Calculated properties

formula	symmetry	system	functional	result
VNb2SiGe5	C2, #5	-	LAK	electronic density of states near the Fermi level (within about 0.2 eV) 0.415 states/eV per atom
Mn2Ir	C2/m	at 9 GPa	GGA-PBEsol	electronic density of states near the Fermi level (within about 0.2 eV) 0.964 states/eV per atom
MoPtSe3Te	Cm	at 1.5 GPa	r²SCAN+rVV10	electronic density of states near the Fermi level (within about 0.2 eV) 0.649 states/eV per atom
Pt2Nb3Ti3	R32, #155	-	revTPSS	electronic density of states near the Fermi level (within about 0.2 eV) 0.655 states/eV per atom
AgScSi2	P4/nmm, #129	-	OFR2	electronic density of states near the Fermi level (within about 0.2 eV) 0.452 states/eV per atom
InTe	Pm-3m, #221	pressurized to 1.5 GPa	SCAN	electronic density of states near the Fermi level (within about 0.2 eV) 0.602 states/eV per atom; average v_F 7.860 10⁵ m/s
Sn2InCuO6	R3, #146	-	GGA-PBEsol	electronic density of states near the Fermi level (within about 0.2 eV) 0.718 states/eV per atom
Sn2CoNiLa	P4/nmm, #129	-	vdW-DF	electronic density of states near the Fermi level (within about 0.2 eV) 0.721 states/eV per atom; DOS spin polarization near E_F 4.93 %; highest spin magnetic moment among all atomic sites 0.686 μ_B
Hf3B2	P4/mbm, #127	-	LDA	electronic density of states near the Fermi level (within about 0.2 eV) 0.920 states/eV per atom
Mg3VNi4	R-3m	-0.8% uniaxial strain along [11-20]	r²SCAN	electronic density of states near the Fermi level (within about 0.2 eV) 0.747 states/eV per atom; energy relative to the unstrained structure 0.392 meV atom⁻¹; axial stress under uniaxial loading (tensile positive) -1.161 GPa
NbNi3	Pmmn	+1.5% shear strain between [010] and [100]	LDA	electronic density of states near the Fermi level (within about 0.2 eV) 0.650 states/eV per atom
NiBaO3	Pm-3m, #221	-	r²SCAN+rVV10	electronic density of states near the Fermi level (within about 0.2 eV) 0.942 states/eV per atom; DOS spin polarization near E_F -71.37 %; highest spin magnetic moment among all atomic sites 0.968 μ_B
ordered Rb0.5Li0.5O3	C2/m, #12	-	rMS-RPBEl	electronic density of states near the Fermi level (within about 0.2 eV) 1.425 states/eV per atom
Ti5Al2C3	R-3m	-	LDA	electronic density of states near the Fermi level (within about 0.2 eV) 0.348 states/eV per atom
In3Zr5	Cmmm, #65	-	v2-sregTM	electronic density of states near the Fermi level (within about 0.2 eV) 0.913 states/eV per atom
Al3Ni3RuTi	Amm2, #38	+1.6% axial strain in the [100] direction	GGA-PBEsol	electronic density of states near the Fermi level (within about 0.2 eV) 0.611 states/eV per atom; energy relative to the unstrained structure 2.193 meV atom⁻¹; axial stress under uniaxial loading (tensile positive) 3.862 GPa
Al8W	I4/mmm, #139	under biaxial strain of +1% in the (001) plane	MN12-L	electronic density of states near the Fermi level (within about 0.2 eV) 0.457 states/eV per atom
ZrSc4N5	I4/m, #87	-	GGA-PBEsol	electronic density of states near the Fermi level (within about 0.2 eV) 0.142 states/eV per atom
KReBr6	R-3	-2% biaxial strain in the (0001) plane	GGA-PBEsol	electronic density of states near the Fermi level (within about 0.2 eV) 0.531 states/eV per atom; DOS spin polarization near E_F 99.67 %; highest spin magnetic moment among all atomic sites 1.440 μ_B; energy relative to the unstrained structure 2.773 meV atom⁻¹; mean in-plane stress (negative in compression) -0.618 GPa
ordered NbW0.8Mo0.2	P4/mmm, #123	-	N12	electronic density of states near the Fermi level (within about 0.2 eV) 0.673 states/eV per atom
AlMn2WB4	Pmmm, #47	-	r²SCAN	electronic density of states near the Fermi level (within about 0.2 eV) 0.334 states/eV per atom; DOS spin polarization near E_F -36.72 %; highest spin magnetic moment among all atomic sites 2.001 μ_B
NiCu4Ag2In2	C2/m	on the lattice of AuCu4Ag2In2	SOGGA	electronic density of states near the Fermi level (within about 0.2 eV) 0.393 states/eV per atom
Au2Ni5Sb	I4/mmm, #139	-	LAK	electronic density of states near the Fermi level (within about 0.2 eV) 0.715 states/eV per atom
NiPtBa2Sb2	P-6m2, #187	-	HSEsol	electronic density of states near the Fermi level (within about 0.2 eV) 0.584 states/eV per atom; DOS spin polarization near E_F -29.38 %; highest spin magnetic moment among all atomic sites 0.090 μ_B